Simulation summary

Crystal; Case; Method; Remark; Result
(CH3)2NNH2 adsorbed on Ir(111); -; rev-vdW-DF2; this method missed its lab check; "adsorption energy E_ads (negative = bound) -1.85 eV; ΔE_form with CH4, NH3 and H2 gases as the energy reference 1.55 eV"
HI adsorbed on the Ru(0001) surface precovered with 5.9 × 10^14 I atoms/cm²; 1.02 nm² surface supercell; r2SCAN+rVV10//rev-vdW-DF2; the same calculation in rev-vdW-DF2 missed its lab check on clean surfaces; adsorption energy E_ads (negative = bound) -0.90 eV
atomic F adsorbed on hydroxylated tetragonal SrTiO3(001), SrO-ended, with 3.3 OH that bridge two Sr and 3.3 lattice OH per nm²; surface coverage 0.83 /nm²; rev-vdW-DF2//r2SCAN+rVV10; "not checked against measurements; the real surface's reconstruction is left out; the surface is metastable, as it has a lower form; a bond of the surface opens"; "adsorption energy (negative if bound) -3.21 eV; adsorption energy per half F2 molecule consumed, free F2 as reference -2.04 eV"
SiCl2 adsorbed on the Mo(110) surface precovered with 14.3 × 10^14 Si atoms/cm²; 1.12 nm² surface supercell; optB88-vdW//rev-vdW-DF2; "the same calculation in rev-vdW-DF2 missed its lab check on clean surfaces; the surface itself rearranges; the layer rearranges into a higher form than its reference, and a lower one may exist"; "adsorption energy E_ads (negative = bound) -1.93 eV; ΔΔE_ads vs. clean surface (positive = weaker binding) 1.05 eV"
F2 on the (001) face of fluorinated monoclinic HfO2 with 7.6 bridging F/nm²; non-dissociative adsorption, θ = 0.95 nm⁻²; r2SCAN+rVV10; "not checked against measurements; one of several forms of this termination; the surface is metastable, as it has a lower form; at best metastable, as a reacted form is lower in r2SCAN+rVV10"; adsorption energy (negative if bound) -0.32 eV
GaEt3 adsorbed on Si(100)-(2×1), with one OH and one H on each dimer, and every OH on the same side of the row; non-dissociative adsorption, θ = 0.85 nm⁻²; ωB97M-V//r2SCAN+rVV10; not checked against measurements; adsorption energy (negative if bound) -1.09 eV
pyridine adsorbed on β-Si3N4(0001) with 6.0 F and 6.0 NH per nm²; coverage 0.67 per nm², intact; RPA@PBEsol//r2SCAN+rVV10; not checked against measurements; adsorption energy (negative if bound) -0.38 eV
SiHMe3 adsorbed on α-cristobalite SiO2(101) with 4.9 single silanols per nm²; non-dissociative adsorption, θ = 0.61 nm⁻²; rev-vdW-DF2//r2SCAN+rVV10; the same calculation in r2SCAN+rVV10 missed its lab check; adsorption energy (negative if bound) -0.38 eV
Ti(OiPr)4 adsorbed on bare β-Ga2O3(010); coverage 0.49 per nm², intact; HSE06-D3//r2SCAN+rVV10; "not checked against measurements; the surface is metastable, as it has a lower form"; adsorption energy (negative if bound) -4.84 eV
SiCl4 adsorbed on GaAs(110) with one OH on each top Ga and one H on each top As; non-dissociative adsorption, θ = 0.74 nm⁻²; HSE06-D3//r2SCAN+rVV10; "not checked against measurements; the surface is metastable, as it has a lower form; at best metastable, as a reacted form is lower in r2SCAN+rVV10"; adsorption energy (negative if bound) -0.71 eV
AlMe adsorbed on bare Cu(111); coverage 1.14 per nm², intact; RPBE; the same calculation in r2SCAN+rVV10 missed its lab check; adsorption energy (negative if bound) -2.40 eV
O2 on the bare p(2×2)-reconstructed Ge(100) surface with buckled dimers; non-dissociative adsorption, θ = 0.78 nm⁻²; HSE06-D3//r2SCAN+rVV10; "the same calculation in r2SCAN+rVV10 missed its lab check; at best metastable, as a reacted form is lower in r2SCAN+rVV10"; adsorption energy (negative if bound) -1.46 eV
tmeda adsorbed on Si-terminated NiSi2(111); tmeda: tetramethylethylenediamine; r2SCAN+rVV10//rev-vdW-DF2; the same calculation in rev-vdW-DF2 missed its lab check; "adsorption energy E_ads (negative = bound) -1.73 eV; ΔE_form with CH4, NH3 and H2 gases as the energy reference 4.75 eV"
Rh(acac)(CO)2 adsorbed on Rh(111) precovered with 5.1 O per nm²; 1.57 nm² cell, acac: acetylacetonate; rev-vdW-DF2; this method missed its lab check on clean surfaces; "adsorption energy E_ads (negative = bound) -2.55 eV; ΔΔE_ads vs. clean surface (positive = weaker binding) 0.72 eV"
surface-bound TaCl4 on silicon-terminated TaSi2(10-12); -; rev-vdW-DF2; "this method missed its lab check; some starts fell apart, so it may be short-lived"; "adsorption energy E_ads (negative = bound) -2.58 eV; E_form (ref. Ta(s), HCl(g), H2(g)) -4.85 eV"
SiH4 adsorbed on 4H-SiC(0001), with one H on each top Si atom; coverage 1.02 per nm², intact; r2SCAN+rVV10; not checked against measurements; adsorption energy (negative if bound) -0.13 eV
NH3 bound to hydroxylated monoclinic ZrO2(001), areal density of bridging OH 7.5/nm²; non-dissociative adsorption, θ = 0.93 nm⁻²; ωB97M-V//r2SCAN+rVV10; not checked against measurements; adsorption energy (negative if bound) -1.10 eV
H2 adsorbate on the Al termination of θ-CuAl2(001) with an existing adlayer of 8.2 CH3 per nm²; 1.46 nm² surface supercell; r2SCAN+rVV10//rev-vdW-DF2; the same calculation in rev-vdW-DF2 missed its lab check on clean surfaces; "adsorption energy E_ads (negative = bound) -0.05 eV; ΔΔE_ads vs. clean surface (positive = weaker binding) 0.00 eV"
Sn(NMe2)4 adsorbed on hydroxylated bixbyite Y2O3(111), with 3.1 bridging OH per nm²; non-dissociative adsorption, θ = 0.52 nm⁻²; ωB97M-V//r2SCAN+rVV10; not checked against measurements; adsorption energy (negative if bound) -2.30 eV
thiophene adsorbed on TiN(111), with a full layer of O in the places of the next N; coverage 1.08 per nm², intact; vdW-DF2; "not checked against measurements; an idealized termination"; adsorption energy (negative if bound) -0.43 eV
CH3 adspecies on the Si termination of tetragonal WSi2(112); -; r2SCAN+rVV10//rev-vdW-DF2; the same calculation in rev-vdW-DF2 missed its lab check; "adsorption energy E_ads (negative = bound) -2.87 eV; energy of formation from CH4(g) and H2(g) -0.52 eV"
C6H6_ads on nickel (111); -; RPBE//rev-vdW-DF2; the same calculation in rev-vdW-DF2 missed its lab check; "adsorption energy E_ads (negative = bound) -0.01 eV; energy of formation from CH4(g) and H2(g) 6.99 eV"
CoCp2 adsorbed on hydroxylated anatase TiO2(001), with 4.7 terminal OH per nm²; non-dissociative adsorption, θ = 0.78 nm⁻²; RPBE-D3//r2SCAN+rVV10; "not checked against measurements; the gap nearly closes, so it's sensitive to the cell and method; the real surface's reconstruction is left out"; adsorption energy (negative if bound) -1.41 eV
amorphous InGaZnO4 bearing 6.9 OH per nm², with adsorbed Cl2; non-dissociative adsorption, θ = 0.86 nm⁻²; r2SCAN+rVV10; "not checked against measurements; one small patch, and a learned potential made the glass; the surface is metastable, as it has a lower form"; adsorption energy (negative if bound) -0.64 eV
adsorbed SiH2F2 on the Mo–Si-terminated t-MoSi2(110) surface (t = tetragonal); -; r2SCAN+rVV10//rev-vdW-DF2; the same calculation in rev-vdW-DF2 missed its lab check; "adsorption energy E_ads (negative = bound) -1.44 eV; ΔE_form with HF, SiH4 and H2 gases as the energy reference -4.05 eV"
AsH3 on the rutile SnO2(110) facet, hydroxylated with 4.7 terminal and 4.7 bridging OH per nm²; non-dissociative adsorption, θ = 0.78 nm⁻²; HSE06-D3//r2SCAN+rVV10; "not checked against measurements; depends on the slab's thickness"; adsorption energy (negative if bound) -0.35 eV
ZnEt2 adsorbed on fluorinated bixbyite In2O3(111), with 10.1 F per nm²; non-dissociative adsorption, θ = 0.56 nm⁻²; r2SCAN+rVV10; "not checked against measurements; the gap nearly closes, so it's sensitive to the cell and method; one of several forms of this termination; at best metastable, as a reacted form is lower in r2SCAN+rVV10"; adsorption energy (negative if bound) -1.49 eV
pyridine adsorbed on bare α-Al2O3(0001); non-dissociative adsorption, θ = 0.73 nm⁻²; RPBE-D3//r2SCAN+rVV10; -; adsorption energy (negative if bound) -1.82 eV
surface-bound AlI on aluminum-terminated Al3Ta(110); -; RPBE//rev-vdW-DF2; "the same calculation in rev-vdW-DF2 missed its lab check; the surface itself rearranges; some starts fell apart, so it may be short-lived"; "adsorption energy E_ads (negative = bound) -1.23 eV; E_form (ref. Al(s), HI(g), H2(g)) -0.83 eV"
SiCl3N(CH3)2 adsorbed on Si-terminated TiSi2(111) (Strukturbericht C54); -; RPBE//rev-vdW-DF2; the same calculation in rev-vdW-DF2 missed its lab check; "adsorption energy E_ads (negative = bound) 0.33 eV; formation energy relative to CH4(g), NH3(g), SiH4(g), HCl(g) and H2(g) 0.14 eV"
AlCl2F adsorbed on Al/Ir-terminated IrAl(110); -; RPBE//rev-vdW-DF2; the same calculation in rev-vdW-DF2 missed its lab check; "adsorption energy E_ads (negative = bound) -1.31 eV; ΔE_form (ref. Al(s), HCl(g), HF(g), H2(g)) -4.42 eV"
CF3COOH on Si0.5Ge0.5(100)-(2×1):H, one H on every dimer atom; non-dissociative adsorption, θ = 0.82 nm⁻²; r2SCAN+rVV10; "not checked against measurements; one random arrangement of the alloy; at best metastable, as a reacted form is lower in r2SCAN+rVV10"; adsorption energy (negative if bound) -0.38 eV